First-principles data

Q: What does r2SCAN meta-GGA give for PdRh₂Se₄ (space group Fd3̄m)?
A: The volume is 20.1 Å³ per atom.